DFT results

With DFT (r2SCAN), we obtain for ReCa3N3 (P6_3/m, #176) a mass density of 4.84 g/cm^3, a cohesive energy E_c of 4.95 eV atom⁻¹ and a N(E_F) of 0.31 per eV per atom.

Calculations on HfCrSbO6 (P2_1/c, #14) with r²SCAN+U yield a mass density of 7.41 g/cm^3 and an E_hull (compound itself excluded from the hull) of 38 meV per atom.

With DFT (r2SCAN), we obtain for Y2H3Te (P-3m1) a mass density of 5.55 g/cm^3, an E_hull (compound itself excluded from the hull) of 198 meV per atom, a cohesive energy E_c of 3.79 eV atom⁻¹ and a N(E_F) of 0.60 per eV per atom.

With DFT (r2SCAN), we obtain for SrHfZr2N4 (R3m) a mass density of 8.01 g/cm^3, an E_hull (compound itself excluded from the hull) of 15 meV per atom, a cohesive energy E_c of 6.61 eV atom⁻¹ and a N(E_F) of 0.21 per eV per atom.